According to LC-ωPBE-D3(BJ)/SMD//B3LYP-D4, the aqueous cleavage of the Si-C bond of SiF3-CH3 (a cluster model of a low-k organosilicate) by HF2⁻ (2 further explicit waters, etchant at 1 mol/L, associative path) (remark: this method missed its lab check; the change with temperature is unreliable) has a lg(k/s⁻¹) per bond from Eyring theory at 80 °C and c(etchant) = 1 mol/L of -7.3. At the LC-ωPBE-D3(BJ)/SMD//B3LYP-D4 level, ethylenediamine-assisted hydrolysis of the Si–O bond in SiF3-OSiH3 (SiO2 cluster model) in aqueous solution (associative attack at 1 molar etchant, with 3 more water molecules included explicitly) (remark: this method missed its lab check; the change with temperature is unreliable; another path, with a much lower barrier, may be taken instead) shows a lg(k/s⁻¹) per bond from Eyring theory at 80 °C and c(etchant) = 1 mol/L of 6.7. At the LC-ωPBE-D3(BJ)/SMD//B3LYP-D4 level, the Si-Ge oxidation reaction of SiH(GeH3)F-GeH3 (a molecular model of SiGe) with aqueous peroxyacetic acid (explicit solvation by 3 extra waters, 1 molar etchant, oxidation in more than one elementary step) (remark: this method missed its lab check; the change with temperature is unreliable; ωB97M-V's barriers for Ge and SiGe are far above those from measured etch rates) shows a lg(k/s⁻¹) per bond from Eyring theory at 80 °C and c(etchant) = 1 mol/L of -2.7. At the LC-ωPBE-D3(BJ)/SMD//B3LYP-D4 level, the aqueous oxidation of the Si-Si bond of SiH3-SiH3 (a cluster model of silicon) by H2O2 (explicit solvation by 3 extra waters, 1 molar etchant, oxidation in more than one elementary step) (remark: this method missed its lab check; the change with temperature is unreliable) shows a lg(k/s⁻¹) per bond from Eyring theory at 80 °C and c(etchant) = 1 mol/L of -11.9. According to LC-ωPBE-D3(BJ)/SMD//B3LYP-D4, the aqueous cleavage of the Si-O bond of SiF3-OSi(OH)3 (a cluster model of SiO2) by HF with acetic acid (3 further explicit waters, etchant at 1 mol/L, its parts already together, associative path) (remark: this method missed its lab check; the change with temperature is unreliable) has a per-bond log10 TST rate (rate in s⁻¹) for 1 M preassociated etchant at T = 80 °C of 6.9. According to PBE0-D3(BJ)/SMD//B3LYP-D4, the aqueous cleavage of the Si-O bond of Si(OSi(OH)3)(OH)2-OSi(OH)3 (a cluster model of SiO2) by HF2⁻ (associative attack at 1 molar etchant, with 3 more water molecules included explicitly) (remark: this method missed its lab check; the change with temperature is unreliable) has a lg(k/s⁻¹) per bond from Eyring theory at 80 °C and c(etchant) = 1 mol/L of 5.5. According to r2SCAN-D4/SMD//B3LYP-D4, the aqueous cleavage of the B-N bond of B(OH)2-NHB(NH2)2 (a cluster model of boron nitride) by OH⁻ (associative attack at 1 molar etchant, with 3 more water molecules included explicitly) (remark: this method missed its lab check; the change with temperature is unreliable) has a lg(k/s⁻¹) per bond from Eyring theory at 80 °C and c(etchant) = 1 mol/L of 2.9. At the LC-ωPBE-D3(BJ)/SMD//B3LYP-D4 level, the aqueous cleavage of the Si-O bond of Si(OSiH3)F2-OSiH3 (a cluster model of SiO2) by water (helped by NH4⁺) (associative attack at 1 molar etchant, with 3 more water molecules included explicitly) (remark: this method missed its lab check; the change with temperature is unreliable) shows a lg(k/s⁻¹) per bond from Eyring theory at 80 °C and c(etchant) = 1 mol/L of 2.4. According to r2SCAN-D4/SMD//B3LYP-D4, In–O bond cleavage in In(OH)2(H2O)-OIn(OH)2(H2O) (a cluster model of In2O3) by H2SO4 in aqueous solution (pathway with the new ligand coordinating to the metal first, 3 additional explicit waters, preformed etchant complex at 1 mol/L) (remark: this method missed its lab check; the change with temperature is unreliable; the metal has fewer neighbors than in many solids, so may react far more easily than its film; the metal may hold too few waters; ωB97M-V's barriers on metals are below measured ones; forms with a further bridge, which can be much lower, were left out) has a per-bond log10 TST rate (rate in s⁻¹) for 1 M preassociated etchant at T = 80 °C of 4.7 and a per-bond log10 TST rate (rate in s⁻¹) for 1 M preassociated etchant at T = 160 °C of 6.1. According to PBE0-D3(BJ)/SMD//B3LYP-D4, the aqueous cleavage of the Si-N bond of Si(NH2)3-NHSiH3 (a cluster model of silicon nitride) by acid hydrolysis with H3O⁺ (3 further explicit waters, etchant at 1 mol/L, associative path) (remark: this method missed its lab check; the change with temperature is unreliable; probably overstates the barrier, as another protonated group would leave first; another path, with a much lower barrier, may be taken instead; ωB97M-V's Si-N barriers are far below those from measured etch rates) has a lg(k/s⁻¹) per bond from Eyring theory at 80 °C and c(etchant) = 1 mol/L of 4.0 and a lg(k/s⁻¹) per bond from Eyring theory at 160 °C and c(etchant) = 1 mol/L of 5.5. According to LC-ωPBE-D3(BJ)/SMD//B3LYP-D4, the aqueous Si(SiH3)3–Cl + H3O⁺ acid hydrolysis reaction (Si–Cl cleavage, cluster model of Si following a halogen etch) (associative attack at 1 molar etchant, with 3 more water molecules included explicitly) (remark: this method missed its lab check; the change with temperature is unreliable; probably too high, as the hydronium must stay beside the bond) has a lg(k/s⁻¹) per bond from Eyring theory at 80 °C and c(etchant) = 1 mol/L of -0.9 and a lg(k/s⁻¹) per bond from Eyring theory at 160 °C and c(etchant) = 1 mol/L of -0.3. According to ωB97M-V/C-PCM//B3LYP-D4, the aqueous oxidation of the Si-Si bond of SiH2(OH)-Si(SiH3)3 (a cluster model of silicon) by H2O2 (3 further explicit waters, etchant at 1 mol/L, multistep oxidation) (remark: this method missed its lab check; the change with temperature is unreliable) has a lg(k/s⁻¹) per bond from Eyring theory at 80 °C and c(etchant) = 1 mol/L of -1.5.